Simulation summary

| compound | system | theory | remark | formation energy of the defect in the 0 charge state [eV] |
|---|---|---|---|---|
| one H2O molecule incorporated in a-InGaZnO4 (intact or as two OH groups) | at a site beside a void where it rests at charge 0 as two hydroxyls, with O bonded to Ga at 1.96 Å, Zn at 2.12 Å, In at 2.40 Å, and O bonded to Ga at 1.98 Å, Zn at 1.99 Å, Fermi level at the conduction band minimum, against water vapour | DD-PBE0 | a learned potential made the glass; not checked against measurements, and a related check on crystals missed; without dispersion; one site in one model | -0.83 |